DFT results

Ba on Hf's site next to W on Hf's site in monoclinic HfO2 (space group P21/c) (charge +1, spin 1/2, about C1 symmetry, nucleus: O with 3 Hf at 2.05 to 2.12 Å, 2.65 Å from the atom with the most spin) was studied in hybrid DFT (HSE06) (remark: a lower, rearranged state exists), where its PAW-sphere p spin population of the atom equals 0.020 electrons. Within hybrid DFT (HSE06), Zn on Mg's site in MgO (space group Fm-3m) (charge +1, spin 1/2, about D2h symmetry, nucleus: O with 1 Zn at 2.07 Å and 5 Mg at 2.11 to 2.16 Å, 2.9 Å from the atom with the most spin, mean of 2 alike) is found to have a PAW-sphere p spin population of the atom of 0.114 electrons. Li on Al's site in wurtzite AlN (space group P63mc) (charge +1, spin 3/2, about C3v symmetry, nucleus: N with 3 Al at 1.87 Å and 1 Li at 2.01 Å, 3.28 Å from the atom with the most spin) was studied in hybrid DFT (HSE06), where its PAW-sphere p spin population of the atom equals 0.169 electrons. The vacancy–Y complex (V_O–Y_Zr) in ordered Hf0.5Zr0.5O2 (space group Pc) (polar orthorhombic phase, Hf and Zr in alternate (001) planes, charge +2, spin 1/2, on the O site with 1 Hf and 2 Zr at a mean 2.11 Å, about C1 symmetry, nucleus: O with 1 Zr at 2.13 Å, 2 Hf at 2.18 Å and 1 Y at 2.79 Å, 2.62 Å from the atom with the most spin) was studied in hybrid DFT (HSE06), where its PAW-sphere p spin population of the atom equals 0.029 electrons.